DFT results

Task: estimate the SOGGA result for SnPb4Se3TeS (Pm, #6).
Answer: energy of mixing from Pb4SnSe3Te2 and Pb4SnSe3S2 in the R3m structure 20.06 meV/atom